Simulation summary

According to r²SCAN+rVV10, Pmmn CuTe(001) on I41/amd HfSiO4(100) has a minimum interfacial distance of 3.27 Å and an interface dipole potential step ΔV of -0.14 eV.
At the r²SCAN+rVV10 level, CuAu(101) on Bi2O3(010) (bismite structure) (remark: this method failed a lab check: a work of adhesion's change between two substrates) shows a separation work of 0.68 J/m², a work of adhesion (capped at twice the metal surface energy) of 0.68 J/m² and an angle of contact of 121 °.
At the r²SCAN+rVV10 level, P42/mnm IrO2(110) on C2/m In2Si2O7(010) shows a minimum interfacial distance of 2.09 Å and an interface dipole potential step ΔV of 0.41 eV.
At the r²SCAN with HSE06 band edges level, Ru3Sb on an a-Al2O3 substrate (remark: a learned potential made the glass; doubtful) shows a Schottky barrier height for holes of 3.771 eV.
At the r²SCAN+rVV10 level, tantalum phosphide (101) on an YAG(110) substrate (remark: this method failed a lab check: work of separation) shows an ideal work of separation (W_sep) of 1.87 J/m².
At the r²SCAN+rVV10 level, P63/mmc Ti3SiC2(0001) on R-3m Bi2Se3(0001) shows a minimum interfacial distance of 2.51 Å and an interface dipole potential step ΔV of -0.30 eV.
According to r²SCAN+rVV10, Co2MnGa(110) on a niobium diarsenide (001) substrate has a minimum interfacial distance of 2.35 Å and a Φ(film) − Φ(substrate) of 0.87 eV.
According to r²SCAN+rVV10, tungsten disulfide monolayer supported on palladium(100) has an unrelaxed W_sep of 1.506 J/m², an interfacial separation d_int of 2.237 Å, a contact work function of 5.162 eV and a vacuum level change (sheet-covered minus bare surface) of -0.280 eV.
According to HSE06, substitutional Ga on Ge or Si sites at the Si0.5Ge0.5/Ge(001) interface (1.55×10¹⁴ cm⁻²) (remark: the alloy is an ordered stand-in) has an E(impurity at interface) − E(impurity in bulk Ge) of 0.04 eV, an energy of segregation to the interface from within Si0.5Ge0.5 of -0.19 eV and an energy to move the dopant from the germanium interior to the Si0.5Ge0.5 interior of 0.23 eV.
According to r²SCAN+rVV10, nickel(001) in contact with monoclinic tungsten trioxide-type tungsten trioxide (010) (remark: this method failed a lab check: a work of adhesion's change between two substrates) has a separation work of 1.12 J/m², a work of adhesion (capped at twice the metal surface energy) of 1.12 J/m² and an angle of contact of 128 °.
At the r²SCAN+rVV10 level, Mo(110) on TaN-ended TaN(10−11) (tungsten carbide structure) shows a separation work of 4.46 J/m², a work of adhesion (capped at twice the metal surface energy) of 4.46 J/m², an angle of contact of 71 ° and an equilibrium interface separation deq of 2.02 Å.
At the r²SCAN+rVV10 level, F-43m BP(111)B on Fm-3m UN2(111) shows an ideal work of separation (W_sep) of 1.78 J/m², a minimum interfacial distance of 1.66 Å and an interface dipole potential step ΔV of 0.65 eV.
At the dielectric-dependent PBE0 level, the a-B0.9Y0.1O0.91N0.39–gallium nitride interface (remark: a learned potential made the glass) shows a calculated Eg (insulator) of 7.053 eV.
At the r²SCAN with HSE06 band edges level, gallium phosphide (100) contacted by scandium monosilicide (remark: this method failed a lab check: a barrier's change between two contacts on one III–V crystal; this method failed a lab check: a barrier's change between two nitrides or other such compounds on Si or Ge) shows a Schottky barrier height for electrons of 0.87 eV and a Schottky barrier height for holes of 1.36 eV.
According to r²SCAN+rVV10, copper(111) in contact with zircon-type yttrium orthovanadate (100) (remark: this method failed a lab check: a work of adhesion's change between two substrates) has a separation work of 0.72 J/m², a work of adhesion (capped at twice the metal surface energy) of 0.72 J/m² and an angle of contact of 128 °.
At the r²SCAN level, Sb3Mo on an a-ZrO2 substrate (remark: a learned potential made the glass; this method failed a lab check: effective work function on HfO₂) shows a WF_eff of 4.641 eV.